DFT results

According to rev-vdW-DF2//r2SCAN+rVV10, the reaction N-H* + MoO2Cl2 → N-MoO2Cl* + HCl on aminated monoclinic HfO2(001), with 3.8 bridging NH2 and 3.8 bridging OH per nm² (1.06 nm² cell) (remark: not checked against measurements; the slab has a lower form) has a reaction energy (from the separated reactants to the adsorbed products) of -0.86 eV, a reaction energy (from the separated reactants to the separated products) of -0.32 eV and a desorption energy of the gaseous product of 0.54 eV.